Relaxed structures from a DFT study of an O vacancy near the interface of amorphous Al2O3 on monolayer MoS2

They can include metastable forms and reference structures, such as a clean host or a free molecule. Learned potentials proposed many of the starting structures, and made any amorphous part.

A periodic cell (Al60H8Mo16O93S32, charge +2), relaxed in r2SCAN+rVV10:
209
Lattice="12.6898 0 0 0 10.9897 0 0 0 19.6064" pbc="T T T"
S 3.485 1.748 1.484
S 6.651 1.747 1.483
S 9.815 1.747 1.498
S 1.88 4.493 1.493
S 5.065 4.493 1.481
S 8.232 4.496 1.483
S 11.406 4.497 1.483
S 0.301 7.246 1.47
S 3.489 7.233 1.476
S 6.649 7.242 1.492
S 9.809 7.251 1.488
S 1.905 9.985 1.502
S 5.071 9.985 1.491
S 8.23 9.987 1.494
S 11.37 9.991 1.51
S 0.271 1.757 1.558
Mo 1.897 0.841 3.046
Mo 5.066 0.831 3.042
Mo 8.226 0.829 3.048
Mo 3.48 3.579 3.042
Mo 6.648 3.578 3.044
Mo 9.819 3.59 3.046
Mo 1.893 6.333 3.033
Mo 5.065 6.318 3.045
Mo 8.231 6.322 3.045
Mo 11.407 6.333 3.031
Mo 0.285 9.07 3.035
Mo 3.492 9.058 3.04
Mo 11.39 0.825 3.072
Mo 0.295 3.599 3.071
Mo 6.652 9.071 3.054
Mo 9.809 9.076 3.064
S 3.487 1.746 4.591
S 6.644 1.748 4.606
S 0.304 1.753 4.62
S 9.805 1.76 4.605
S 1.898 4.511 4.604
S 5.063 4.487 4.605
S 8.231 4.493 4.607
S 11.395 4.527 4.595
S 0.306 7.243 4.592
S 3.478 7.233 4.6
S 6.647 7.235 4.61
S 9.823 7.237 4.601
S 1.883 9.972 4.556
S 5.061 9.99 4.606
S 8.226 9.993 4.62
S 11.403 9.981 4.619
H 2.133 10.636 6.51
H 8.454 6.889 6.769
H 9.176 1.808 7.044
H 3.298 2.288 7.319
O 11.488 3.465 7.295
O 2.324 2.594 7.368
O 2.411 10.876 7.413
O 11.754 6.56 7.706
O 8.618 6.856 7.724
O 10.623 9.11 7.693
O 4.809 2.06 7.801
O 12.42 0.574 7.868
O 9.581 1.595 7.891
O 6.771 4.551 7.997
O 1.167 5.312 8.038
O 0.85 8.91 8.035
O 3.976 4.812 8.084
Al 12.098 4.845 8.077
Al 1.409 1.255 8.2
Al 11.37 2.015 8.207
Al 10.306 7.509 8.19
O 2.84 7.565 8.185
Al 0.86 7.109 8.254
Al 12.043 9.848 8.262
Al 5.368 3.631 8.382
Al 2.349 4.069 8.39
Al 2.741 9.363 8.386
O 4.709 9.884 8.452
Al 7.235 6.054 8.633
O 5.731 7.128 8.624
Al 5.307 0.627 8.675
Al 4.058 6.441 8.739
O 6.959 1.091 9.126
O 0.483 2.654 9.208
Al 8.686 1.392 9.435
Al 5.7 8.726 9.407
O 2.348 0.986 9.678
O 11.641 4.771 9.82
O 10.195 7.184 9.909
O 10.86 1.904 9.97
O 0.345 7.255 10.008
O 2.695 3.707 10.077
O 12.069 9.805 10.11
O 5.369 3.522 10.209
O 2.466 9.499 10.213
O 9.453 10.959 10.184
O 7.048 9.306 10.345
O 7.69 6.176 10.351
O 4.951 0.673 10.466
O 3.634 6.227 10.493
Al 1.664 2.357 10.599
Al 0.826 8.867 10.603
O 8.098 2.515 10.719
Al 11.796 3.236 10.692
Al 11.632 6.316 10.696
Al 6.257 2.009 10.842
Al 11.224 0.247 10.865
O 4.829 8.528 10.922
Al 3.296 0.198 10.955
Al 4.009 4.489 11.063
Al 8.365 10.093 11.196
O 0.138 0.835 11.424
Al 9.052 7.136 11.357
Al 3.389 7.727 11.538
O 0.535 3.178 11.815
Al 6.852 5.641 11.811
Al 5.783 9.823 11.865
O 10.575 3.592 12.047
O 9.33 8.812 11.969
O 2.661 1.624 12.107
Al 8.86 3.141 12.147
O 10.456 6.352 12.15
O 1.577 8.111 12.149
O 7.163 0.068 12.161
O 0.042 5.663 12.2
O 5.275 5.082 12.367
O 4.026 10.328 12.4
O 5.913 2.28 12.624
O 2.952 4.259 12.556
O 10.533 10.896 12.561
O 7.677 4.316 12.706
O 7.847 6.788 12.75
Al 0.808 1.506 12.881
Al 1.109 4.333 13.076
Al 11.008 4.981 13.124
Al 0.785 6.931 13.201
O 3.911 7.222 13.202
O 6.233 8.917 13.333
O 8.835 1.875 13.364
Al 10.359 9.316 13.367
Al 3.277 2.665 13.608
Al 7.077 1.232 13.685
O 1.477 0.04 13.768
Al 10.325 1.114 13.808
Al 6.083 3.805 13.752
Al 3.644 5.533 13.849
Al 3.203 10.788 13.842
O 12.027 1.54 14.052
O 1.522 2.81 14.125
O 1.775 5.749 14.077
Al 8.096 5.736 14.142
Al 4.861 8.297 14.247
O 12.233 4.343 14.309
O 9.652 4.857 14.309
O 11.842 9.556 14.443
O 4.332 3.871 14.52
O 12.251 7.071 14.507
O 3.828 1.241 14.62
O 9.304 8.699 14.677
O 6.543 5.27 14.806
O 6.831 2.6 14.868
Al 7.375 9.137 14.89
O 3.616 9.447 14.918
O 6.951 10.907 14.916
Al 0.233 10.88 14.977
O 9.953 0.328 15.329
Al 12.596 2.784 15.367
O 3.84 6.039 15.626
O 5.952 8.245 15.618
Al 12.683 5.585 15.7
O 8.377 6.567 15.796
Al 12.559 8.316 15.803
Al 9.977 7.181 15.895
Al 9.85 4.363 16.039
O 1.078 9.585 16.079
O 0.407 1.208 16.219
O 10.754 2.827 16.186
Al 4.067 1.395 16.386
Al 4.252 4.42 16.394
O 10.956 5.74 16.379
Al 9.824 9.83 16.363
O 0.602 4.071 16.517
O 0.969 6.931 16.543
Al 2.809 9.518 16.482
Al 6.958 2.769 16.627
Al 6.989 5.509 16.631
O 3.273 2.913 16.727
O 10.95 8.441 16.664
O 8.111 9.614 16.653
Al 6.97 0.046 16.775
Al 9.842 1.42 16.762
O 8.283 4.145 16.791
Al 2.698 6.628 16.885
O 5.692 1.338 16.965
O 5.821 4.101 17.043
O 8.136 1.453 17.138
O 2.942 0.175 17.154
Al 5.49 8.082 17.302
O 3.558 8.15 17.326
Al 1.298 0.752 17.649
Al 1.952 3.724 17.565
O 10.421 0.015 17.71
O 6.254 6.645 17.748
O 2.928 5.145 17.779
O 5.814 9.808 17.784
H 11.294 10.858 18.154
O 1.478 2.317 18.541
H 5.319 10.219 18.504
O 0.242 10.743 18.561
H 0.496 10.131 19.254
H 0.935 2.325 19.359

A periodic cell (Al60H8Mo16O93S32, charge +2), relaxed in r2SCAN+rVV10:
209
Lattice="12.6898 0 0 0 10.9897 0 0 0 19.6064" pbc="T T T"
S 1.891 0.101 1.531
S 5.047 0.093 1.489
S 8.221 0.088 1.485
S 11.381 0.105 1.521
S 6.634 2.845 1.471
S 9.81 2.837 1.481
S 0.272 2.858 1.537
S 3.472 2.863 1.494
S 1.877 5.604 1.499
S 5.044 5.596 1.484
S 8.219 5.588 1.474
S 11.395 5.6 1.487
S 0.289 8.344 1.514
S 3.465 8.343 1.501
S 6.629 8.333 1.483
S 9.807 8.346 1.481
Mo 5.058 1.933 3.041
Mo 8.216 1.931 3.034
Mo 6.629 4.671 3.035
Mo 9.809 4.671 3.033
Mo 8.221 7.426 3.031
Mo 6.633 10.164 3.043
Mo 1.893 1.946 3.056
Mo 11.381 1.933 3.071
Mo 0.29 4.696 3.06
Mo 3.469 4.688 3.055
Mo 1.88 7.432 3.061
Mo 5.053 7.421 3.053
Mo 11.382 7.427 3.05
Mo 0.282 10.177 3.071
Mo 3.476 10.169 3.063
Mo 9.801 10.166 3.057
S 1.881 0.109 4.606
S 5.061 0.103 4.607
S 8.208 0.099 4.595
S 11.378 0.102 4.627
S 6.636 2.845 4.599
S 0.308 2.854 4.601
S 3.484 2.856 4.604
S 9.786 2.852 4.602
S 1.88 5.604 4.618
S 5.058 5.591 4.61
S 8.219 5.588 4.576
S 11.377 5.593 4.603
S 0.279 8.338 4.618
S 3.47 8.34 4.622
S 6.641 8.335 4.604
S 9.793 8.331 4.606
H 8.811 5.993 6.743
H 2.328 10.44 6.756
H 9.091 0.433 6.865
O 11.664 3.043 7.115
H 3.339 1.748 7.387
O 9.496 1.013 7.519
O 2.4 2.058 7.544
O 5.085 1.64 7.726
O 8.844 6.254 7.682
O 2.405 10.473 7.724
Al 11.183 1.572 7.848
O 11.871 6.104 7.825
O 12.396 0.194 7.934
O 4.097 4.328 7.945
O 10.723 8.658 7.861
O 6.911 4.124 7.988
O 1.28 4.845 7.987
O 2.898 7.083 8.045
Al 12.228 4.339 8.067
O 0.92 8.461 8.144
Al 2.496 3.65 8.337
Al 0.988 6.649 8.278
Al 10.396 7.035 8.252
Al 5.513 3.211 8.395
O 5.783 6.673 8.358
Al 12.142 9.443 8.36
O 4.716 9.463 8.44
Al 1.345 0.843 8.457
Al 7.321 5.681 8.532
Al 4.172 5.981 8.516
Al 2.785 8.849 8.492
Al 5.496 0.178 8.578
O 7.244 0.247 9.011
Al 5.894 8.283 9.102
O 7.542 8.611 9.145
Al 8.865 1.143 9.266
O 0.565 2.275 9.34
O 10.526 1.935 9.463
O 11.773 4.258 9.798
O 10.297 6.634 10.024
O 2.092 0.495 10.072
O 2.834 3.439 10.053
O 0.54 6.705 10.072
O 9.56 10.693 10.138
O 4.911 0.6 10.221
O 5.466 3.19 10.24
O 12.227 9.443 10.2
O 7.697 5.845 10.262
O 3.932 5.887 10.311
Al 7.979 9.869 10.273
O 2.579 8.539 10.371
Al 11.795 5.799 10.546
O 7.99 2.082 10.577
Al 11.754 2.599 10.576
Al 1.77 2.243 10.7
O 5.297 8.238 10.824
Al 0.819 8.32 10.81
Al 6.254 1.568 10.988
Al 11.095 10.556 11.014
Al 3.482 0.252 11.087
Al 4.13 4.223 11.079
Al 8.946 6.961 11.178
Al 3.775 7.414 11.231
O 12.116 0.922 11.472
O 8.51 8.64 11.506
O 6.874 10.677 11.578
Al 6.983 5.187 11.725
O 0.535 2.952 11.864
O 10.45 3.172 11.934
Al 8.77 2.639 12.023
O 2.874 1.594 12.125
Al 5.733 9.45 12.076
O 5.381 4.773 12.337
O 12.033 5.43 12.329
O 4.014 10.11 12.346
O 2.835 4.237 12.529
O 10.428 7.365 12.519
O 0.591 8.062 12.494
O 8.057 6.316 12.645
O 5.921 1.92 12.745
O 7.697 3.86 12.659
O 10.499 10.223 12.665
Al 0.503 1.309 12.917
Al 9.524 8.793 12.923
O 3.771 7.025 12.982
Al 12.035 7.099 13.131
O 8.753 1.346 13.222
Al 1.052 4.063 13.216
Al 10.927 4.272 13.195
O 6.105 8.545 13.496
O 1.356 10.81 13.65
Al 3.23 2.417 13.723
Al 10.232 0.541 13.818
Al 6.092 3.654 13.761
Al 3.275 5.467 13.806
Al 3.114 10.468 13.826
Al 7.062 1.102 13.921
O 1.475 2.49 14.121
O 11.876 1.205 14.158
Al 8.215 5.554 14.208
O 1.526 5.365 14.349
O 12.173 3.907 14.354
O 9.645 4.473 14.368
Al 4.734 7.779 14.427
O 4.267 3.738 14.502
O 8.94 8.715 14.528
O 3.759 0.93 14.642
O 6.629 5.126 14.803
O 11.823 6.798 14.872
O 3.573 9.145 14.899
O 6.864 2.499 14.965
Al 7.233 8.979 15.029
O 6.753 10.731 14.982
Al 0.269 10.6 15.086
O 11.617 9.501 15.153
O 9.628 0.174 15.371
O 3.874 6.177 15.391
Al 12.489 2.453 15.518
Al 0.11 5.303 15.692
O 8.594 6.331 15.801
O 5.884 8.04 15.771
Al 10.274 6.656 16.1
Al 12.475 8.154 16.099
O 1.186 9.308 16.099
Al 9.868 3.992 16.16
Al 9.861 9.508 16.153
O 0.515 0.951 16.27
O 10.752 2.474 16.341
Al 4.277 4.203 16.304
Al 4.095 1.113 16.396
O 0.618 3.755 16.541
Al 2.886 9.284 16.522
O 11.072 5.192 16.604
O 0.942 6.721 16.62
Al 6.948 2.594 16.75
O 3.35 2.654 16.674
Al 7.066 5.341 16.671
O 8.081 9.443 16.694
Al 2.7 6.499 16.78
Al 9.774 1.087 16.852
O 8.281 3.939 16.892
O 10.805 8.063 16.921
Al 6.98 10.838 16.908
O 5.695 1.163 17.03
O 5.818 3.978 17.027
O 3.012 10.912 17.223
O 8.095 1.276 17.309
O 3.595 7.923 17.41
Al 2.022 3.445 17.477
O 2.997 4.925 17.473
Al 5.551 7.894 17.465
Al 1.36 0.483 17.731
O 10.44 10.67 17.651
O 6.387 6.465 17.833
O 5.817 9.637 17.941
H 11.288 10.515 18.111
O 0.314 10.383 18.538
O 1.588 2.083 18.561
H 5.275 10.076 18.609
H 0.491 9.849 19.316
H 1.029 2.252 19.351

A periodic cell (Al60H8Mo16O93S32, charge +2), relaxed in r2SCAN+rVV10:
209
Lattice="12.6898 0 0 0 10.9897 0 0 0 19.6064" pbc="T T T"
S 4.943 0.211 1.513
S 8.119 0.212 1.507
S 11.286 0.227 1.544
S 3.365 2.984 1.52
S 6.53 2.963 1.488
S 9.71 2.956 1.499
S 1.775 5.728 1.52
S 4.936 5.721 1.503
S 8.113 5.708 1.483
S 11.293 5.723 1.5
S 0.19 8.47 1.541
S 3.359 8.47 1.528
S 6.521 8.46 1.502
S 9.706 8.473 1.494
S 1.791 0.222 1.566
S 0.177 2.974 1.552
Mo 6.523 4.793 3.048
Mo 9.705 4.793 3.043
Mo 8.117 7.549 3.038
Mo 1.789 2.066 3.089
Mo 4.955 2.054 3.061
Mo 8.115 2.055 3.053
Mo 11.281 2.056 3.091
Mo 0.186 4.818 3.076
Mo 3.364 4.812 3.077
Mo 4.95 7.544 3.075
Mo 11.277 7.55 3.065
Mo 1.776 7.554 3.087
Mo 0.183 10.302 3.101
Mo 3.373 10.293 3.095
Mo 6.532 10.288 3.068
Mo 9.699 10.29 3.076
S 1.779 0.231 4.649
S 4.963 0.227 4.632
S 8.112 0.227 4.624
S 11.274 0.226 4.65
S 0.199 2.982 4.628
S 3.383 2.982 4.627
S 6.533 2.969 4.614
S 9.685 2.978 4.623
S 1.772 5.723 4.642
S 4.958 5.713 4.63
S 8.113 5.712 4.579
S 11.268 5.716 4.612
S 0.171 8.458 4.641
S 3.368 8.459 4.648
S 6.544 8.454 4.622
S 9.684 8.451 4.616
H 8.608 6.18 6.666
H 2.803 10.214 6.878
H 9.123 0.739 6.957
O 11.546 2.955 7.236
H 3.518 1.748 7.449
O 2.488 1.998 7.506
O 8.746 6.321 7.622
O 10.68 8.627 7.636
O 4.948 1.653 7.709
O 12.55 0.11 7.843
O 9.632 0.904 7.756
O 6.867 4.126 7.766
O 11.778 5.988 7.75
O 2.6 10.255 7.826
O 4.064 4.378 7.938
Al 11.336 1.457 8.009
O 1.201 4.766 8.077
Al 10.352 7.024 8.142
O 2.906 7.061 8.113
O 0.754 8.312 8.09
Al 12.134 4.253 8.155
Al 12.049 9.414 8.239
Al 5.491 3.24 8.26
Al 2.48 3.598 8.33
Al 0.769 6.506 8.333
O 5.654 9.569 8.284
Al 1.493 0.772 8.396
Al 7.356 5.557 8.532
Al 4.251 6.029 8.54
O 5.911 6.7 8.517
Al 5.651 0.274 8.568
Al 2.414 8.655 8.6
O 7.173 0.958 9.071
O 0.618 2.216 9.267
Al 6.226 8.304 9.301
Al 8.898 1.062 9.452
O 10.801 1.482 9.756
O 11.633 4.176 9.871
O 10.23 6.755 9.852
O 2.28 0.465 9.998
O 2.885 3.32 10.034
O 5.541 3.3 10.117
O 0.277 6.666 10.092
O 12.116 9.518 10.058
O 7.766 5.542 10.239
O 7.732 8.257 10.221
O 5.105 0.545 10.299
O 3.926 5.873 10.323
O 9.458 10.569 10.284
O 2.3 8.441 10.454
Al 6.436 1.787 10.709
Al 1.774 2.119 10.658
O 8.255 2.208 10.723
Al 11.866 2.582 10.731
Al 11.472 5.74 10.701
O 5.125 8.379 10.746
Al 0.466 8.283 10.783
Al 11.161 10.823 10.88
Al 4.127 4.182 11.018
Al 3.624 0.292 11.101
Al 8.948 6.803 11.188
Al 3.699 7.432 11.172
Al 8.497 9.491 11.226
O 12.53 0.822 11.457
Al 6.912 5.169 11.7
O 0.651 2.931 11.83
O 10.171 5.643 11.995
O 9.584 8.318 12.001
Al 5.748 9.393 12.1
O 7.19 10.416 12.064
O 2.825 1.51 12.171
Al 8.905 2.75 12.209
O 10.665 2.972 12.165
O 5.317 4.704 12.346
O 12.5 5.276 12.298
O 12.544 8.088 12.446
O 4.091 10.134 12.379
O 6.035 1.901 12.53
O 2.9 4.126 12.506
O 7.751 6.436 12.619
O 10.674 10.456 12.614
O 7.71 3.938 12.732
Al 0.694 1.305 12.937
O 3.771 7.065 12.899
Al 1.065 4.125 13.096
Al 10.921 4.492 13.12
O 8.804 1.414 13.344
Al 0.262 6.641 13.324
Al 10.731 8.804 13.306
O 6.114 8.4 13.466
Al 7.079 0.889 13.685
Al 3.223 2.456 13.701
Al 6.11 3.514 13.719
Al 3.489 5.422 13.656
O 1.469 10.799 13.718
Al 10.332 0.692 13.798
Al 3.209 10.504 13.848
O 1.624 5.676 13.973
Al 8.101 5.456 14.064
O 12.013 1.23 14.156
O 1.494 2.595 14.158
O 12.184 4.047 14.412
O 9.612 4.466 14.35
Al 4.726 7.762 14.427
O 4.24 3.728 14.518
O 3.811 0.977 14.636
O 11.871 6.737 14.738
O 9.476 8.369 14.655
O 11.871 9.325 14.738
O 6.556 4.968 14.785
O 6.756 2.273 14.852
Al 7.348 8.765 14.935
O 3.578 9.153 14.918
O 6.898 10.554 14.872
Al 0.324 10.617 15.07
O 9.892 0.038 15.337
O 3.881 6.226 15.268
Al 12.523 2.492 15.464
O 8.4 6.303 15.701
O 5.91 8.011 15.746
Al 10.073 6.856 15.797
Al 12.519 5.264 15.866
Al 12.522 8.085 15.992
Al 9.81 4.017 16.09
O 1.15 9.302 16.177
O 0.513 0.961 16.283
O 10.748 2.501 16.274
Al 4.295 4.072 16.316
Al 9.872 9.467 16.256
Al 4.099 1.065 16.404
O 0.935 6.641 16.51
Al 2.87 9.266 16.542
Al 6.954 2.458 16.62
O 0.562 3.784 16.603
Al 7.024 5.233 16.598
O 10.856 5.358 16.555
Al 2.716 6.458 16.648
O 8.132 9.298 16.589
O 3.321 2.583 16.718
Al 9.833 1.067 16.777
O 8.242 3.833 16.807
O 10.916 8.08 16.81
Al 6.996 10.708 16.758
O 5.716 1.015 16.965
O 5.822 3.81 17.012
O 8.127 1.144 17.131
O 2.992 10.891 17.235
O 3.014 4.897 17.364
Al 5.534 7.804 17.42
O 3.574 7.867 17.362
Al 2.006 3.438 17.481
O 10.435 10.654 17.679
Al 1.348 0.495 17.754
O 6.284 6.325 17.763
O 5.88 9.529 17.895
H 11.287 10.521 18.151
O 1.559 2.103 18.585
H 5.429 9.988 18.614
O 0.263 10.457 18.587
H 0.436 9.865 19.324
H 0.985 2.273 19.362

A periodic cell (Al60H8Mo16O93S32, charge +1, net moment 1 μB), relaxed in r2SCAN+rVV10:
209
Lattice="12.6898 0 0 0 10.9897 0 0 0 19.6064" pbc="T T T"
S 3.603 1.641 1.478
S 6.772 1.642 1.485
S 9.933 1.641 1.502
S 2 4.388 1.49
S 5.185 4.386 1.482
S 8.353 4.388 1.49
S 11.524 4.389 1.486
S 0.418 7.138 1.468
S 3.611 7.121 1.47
S 6.773 7.132 1.495
S 9.926 7.143 1.491
S 2.018 9.878 1.499
S 5.197 9.878 1.48
S 8.35 9.884 1.498
S 11.483 9.885 1.517
S 0.386 1.644 1.574
Mo 2.026 0.734 3.045
Mo 5.183 0.723 3.033
Mo 3.596 3.471 3.036
Mo 6.765 3.471 3.043
Mo 9.937 3.479 3.048
Mo 2.009 6.226 3.025
Mo 5.188 6.21 3.042
Mo 8.348 6.214 3.047
Mo 11.528 6.226 3.03
Mo 3.619 8.946 3.025
Mo 0.395 8.955 3.032
Mo 6.771 8.962 3.05
Mo 8.347 0.728 3.052
Mo 11.493 0.715 3.079
Mo 0.416 3.498 3.068
Mo 9.923 8.968 3.065
S 2.008 9.854 4.539
S 0.423 1.643 4.614
S 3.611 1.64 4.583
S 6.758 1.641 4.6
S 9.92 1.656 4.614
S 2.021 4.41 4.593
S 5.178 4.38 4.598
S 8.349 4.384 4.604
S 11.519 4.42 4.586
S 0.429 7.133 4.588
S 3.599 7.127 4.588
S 6.768 7.13 4.607
S 9.939 7.129 4.602
S 5.18 9.882 4.592
S 8.341 9.887 4.616
S 11.522 9.869 4.619
H 2.079 10.673 6.419
H 8.326 6.965 6.812
H 9.325 2.228 7.166
H 3.272 2.329 7.224
O 2.309 2.623 7.289
O 2.319 10.913 7.336
O 11.355 3.57 7.364
O 11.703 6.629 7.714
O 4.773 2.047 7.833
O 8.514 6.875 7.762
O 10.494 9.129 7.817
O 12.342 0.624 7.941
O 0.764 8.956 7.945
O 9.599 1.772 7.97
O 1.129 5.368 8.013
Al 1.387 1.289 8.117
O 6.689 4.532 8.081
O 3.87 4.777 8.147
Al 12.069 4.927 8.069
Al 0.825 7.17 8.205
Al 10.222 7.496 8.206
O 2.755 7.601 8.201
Al 11.962 9.884 8.242
Al 11.431 2.151 8.34
Al 2.638 9.417 8.324
Al 5.271 3.618 8.435
Al 2.203 4.022 8.418
O 4.558 9.924 8.376
Al 7.108 6.068 8.643
O 5.597 7.112 8.583
Al 5.245 0.623 8.703
Al 3.926 6.418 8.748
O 0.514 2.729 9.039
O 6.891 1.158 9.207
Al 5.513 8.733 9.293
Al 8.604 1.583 9.415
O 2.305 1.056 9.626
O 11.726 4.904 9.84
O 10.127 7.031 9.934
O 0.347 7.35 9.983
O 10.939 2.077 10.149
O 2.557 3.717 10.126
O 6.827 9.504 10.072
O 2.361 9.594 10.15
O 12.01 9.829 10.097
O 9.424 0.189 10.18
O 5.256 3.479 10.267
O 7.541 6.239 10.379
O 4.873 0.588 10.507
O 3.549 6.221 10.521
Al 1.487 2.338 10.582
Al 0.786 8.95 10.621
O 8.055 2.711 10.674
Al 11.678 6.461 10.695
O 4.718 8.558 10.848
Al 3.154 0.216 10.928
Al 11.233 0.288 10.859
Al 6.23 2 10.901
Al 11.622 3.519 10.877
Al 8.143 10.264 10.891
Al 3.91 4.466 11.068
Al 8.904 7.178 11.259
O 0.207 0.852 11.372
Al 3.35 7.726 11.555
O 8.937 8.896 11.578
Al 5.613 9.981 11.708
O 0.407 3.244 11.836
Al 6.795 5.665 11.891
O 7.05 0.236 11.975
O 10.403 4.143 12.039
O 2.568 1.619 12.127
Al 8.841 3.273 12.122
O 12.584 5.802 12.245
O 1.539 8.161 12.153
O 5.204 5.141 12.425
O 10.528 7.102 12.404
O 3.853 10.297 12.367
O 10.695 10.586 12.517
O 2.919 4.223 12.586
O 5.873 2.324 12.672
O 7.61 4.333 12.731
O 7.879 6.796 12.77
Al 0.764 1.471 12.916
Al 10.087 8.915 12.911
O 8.947 1.835 13.12
Al 1.058 4.341 13.123
O 3.893 7.269 13.207
O 6.17 9.063 13.167
Al 11.009 5.399 13.267
Al 0.783 7.005 13.263
Al 7.119 1.289 13.624
Al 3.25 2.674 13.609
Al 10.325 0.896 13.684
Al 6.119 3.839 13.798
Al 3.681 5.544 13.827
Al 3.112 10.795 13.834
O 1.367 10.966 13.799
O 11.953 1.544 14.002
O 1.792 5.779 14.003
O 1.458 2.808 14.128
Al 4.864 8.416 14.142
O 12.191 4.429 14.345
Al 8.121 5.978 14.31
O 9.655 5.078 14.397
O 9.134 8.868 14.36
O 4.361 3.853 14.533
O 3.754 1.242 14.603
O 12.281 7.082 14.6
Al 7.38 9.256 14.745
O 6.997 2.652 14.842
O 6.884 10.982 14.827
O 6.586 5.342 14.851
O 3.638 9.501 14.914
O 11.629 9.669 14.983
Al 0.244 10.815 15.13
O 9.702 0.413 15.193
Al 12.546 2.756 15.362
O 5.992 8.258 15.478
O 3.8 5.999 15.62
Al 12.663 5.557 15.814
Al 9.935 9.749 15.945
Al 9.843 4.265 16.015
O 8.382 6.652 16.022
Al 12.483 8.297 15.96
O 1.144 9.478 16.091
O 0.447 1.212 16.232
O 10.749 2.768 16.157
Al 4.067 1.379 16.363
Al 4.23 4.399 16.4
O 0.611 4.022 16.521
Al 2.855 9.51 16.493
O 8.178 9.637 16.478
Al 6.973 2.742 16.622
O 10.964 5.542 16.644
Al 7.026 0.034 16.702
Al 9.812 1.337 16.682
O 3.266 2.889 16.727
Al 6.952 5.477 16.683
O 0.939 6.87 16.661
Al 9.906 6.915 16.719
O 8.287 4.153 16.807
O 10.851 8.3 16.823
O 5.712 1.333 16.878
Al 2.702 6.61 16.911
O 5.816 4.069 17.024
O 2.96 0.169 17.152
O 8.137 1.447 17.174
Al 5.52 8.088 17.179
O 3.604 8.127 17.283
O 10.54 10.915 17.427
Al 1.956 3.699 17.59
Al 1.328 0.755 17.683
O 6.196 6.644 17.725
O 5.862 9.796 17.684
O 2.944 5.115 17.786
H 11.297 10.749 18.021
H 5.471 10.149 18.496
O 0.321 10.647 18.522
O 1.492 2.304 18.574
H 0.566 10.172 19.321
H 1.002 2.291 19.431
